First-principles data

Crystal, Case, Theory, Zero-point energy E_ZP [eV]
gaseous Te(iPr)2⁺, "doublet, cation of: diisopropyltellurium", ωB97X-D3(BJ), 5.128